Calculated properties

## monoclinic VSnPtSe6 in Cm, magnetic ordering: ferromagnetic
r²SCAN+D3(BJ) results
average DOS within approximately ±0.4 eV of the Fermi level: 0.429 states/eV per atom
spin polarization near EF: 44.97 %
highest spin moment of any atom: 1.620 μB

## trigonal Hf3Zr2VN6 in P3m1
rSCAN results
average DOS within approximately ±0.4 eV of the Fermi level: 0.407 states/eV per atom

## NaBa3Ta2O9 in P-3m1, +5.4% shear strain between [1-100] and [11-20]
BEEF-vdW results
average DOS within approximately ±0.4 eV of the Fermi level: 0.664 states/eV per atom

## PdTa2O6 in P42/mnm, on the lattice of NiTa2O6
DFT (PBEsol) results
remark: doubtful: a missing or small moment may come from starting with too little spin, or none
average DOS within approximately ±0.4 eV of the Fermi level: 0.445 states/eV per atom

## monoclinic Ti2V4MoWGe4 in Cm, at the lattice parameters of Ti2V4MoWSi4
DFT (PBEsol) results
average DOS within approximately ±0.4 eV of the Fermi level: 0.682 states/eV per atom

## L12 TiPd3 in Pm-3m
HSE12s results
remark: doubtful: the average over energy may be far from the value at the Fermi level itself, and can even change the other way
average DOS within approximately ±0.4 eV of the Fermi level: 0.549 states/eV per atom

## monoclinic RuS4 in C2/c
r²SCAN+D3(BJ) results
average DOS within approximately ±0.4 eV of the Fermi level: 0.585 states/eV per atom

## Ba2Nb5O9 in P4/mmm, +3% biaxial strain in the (001) plane, other dimensions held
WC results
average DOS within approximately ±0.4 eV of the Fermi level: 0.220 states/eV per atom